beryllium silicate (Be2SiO4) (R-3, No. 148)
functional: r²SCAN
total magnetic moment per atom: 0.00 μ_B/atom